{"formula": "4H-carborundum", "case": "Ir_Si, 4H polytype, charge -2, spin 3/2, on the hexagonal site of Si, about C3v symmetry, nucleus: C with 4 Si at 1.86 to 1.91 Å, 4.77 Å from the atom with the most spin, mean of 6 alike", "xc": "HSE", "¹³C isotropic hyperfine parameter a_iso [MHz]": 7.88, "anisotropic ¹³C HFC A_aniso (A∥ = A_iso + 2A_aniso) [MHz]": 0.81, "Voronoi spin population of the atom [electrons]": 0.022, "s-projected spin magnetization within the atom's PAW sphere [electrons]": 0.004, "p-orbital spin population in the atom's PAW sphere [electrons]": 0.011}
{"formula": "diamond (carbon)", "case": "B_C–B_C pair, charge -1, spin 1/2, about D3d symmetry, nucleus: C with 4 C at 1.54 to 1.55 Å, 2.85 Å from the atom with the most spin, mean of 6 alike", "xc": "r²SCAN on HSE06 geometries", "remark": "in a test radical the isotropic part was over 25% off the all-electron value", "¹³C isotropic hyperfine parameter a_iso [MHz]": -2.22, "anisotropic ¹³C HFC A_aniso (A∥ = A_iso + 2A_aniso) [MHz]": 0.34}